## wurtzite GaN (P6₃mc), Fe-on-Ga substitution neighboring a Zn-on-Ga substitution, charge -1, spin 5/2, about Cs symmetry, nucleus: Ga with 4 N at 1.94 to 1.95 Å, 3.19 Å from the atom with the most spin
PBEsol on HSE06 geometries results
remark: the isotropic part lacks core polarization
isotropic ⁶⁹Ga hyperfine coupling a: 9.72 MHz
axial ⁶⁹Ga hyperfine coupling b (A∥ = a + 2b): 1.07 MHz